At the HSE level, Li₆Mn₂O₅F₃ [Cc] shows a mean altermagnetic splitting in HSE06 of 0.434 eV. According to a test of r2SCAN's magnetic order (no splitting calculated), Gd₃In₅O₁₂ [Ia-3d] (remark: not an altermagnet, but too close in energy to one to be ranked) has a mean altermagnetic splitting in HSE06 of 0.000 eV. According to a test of r2SCAN+U's magnetic order (no splitting calculated), Co₂Ti₃V(PO₄)₆ [R3] (remark: not an altermagnet) has a mean altermagnetic splitting in HSE06 of 0.000 eV. According to a test of r2SCAN+U's magnetic order (no splitting calculated), Li₂V₃O₅ [P-1] has a mean altermagnetic splitting in HSE06 of 0.000 eV. At the a test of r2SCAN's magnetic order (no splitting calculated) level, Cu₃O₄ [P2₁/c] shows a mean altermagnetic splitting in HSE06 of 0.000 eV.